Computed values

[DFT-HSE06] Ag₂Al₂STe₃ [C2, No. 5], oxygen on the sulfur site, 1 in 4: substitution energy = -1.84 eV
[DFT-r2SCAN] SrCaLa₂In₄ [R3̄m, No. 166], tin on the indium site (14-fold site), 1 in 16: substitution energy = -0.36 eV
[DFT-r2SCAN] AgTe3I [Pmna], As substituting for Te (3-fold site), 1 in 24: substitution energy = 0.81 eV
[DFT-r2SCAN] Ba₂LaTaO₆ [R3̄, No. 148], zirconium on the lanthanum site, 1 in 4: substitution energy = 0.92 eV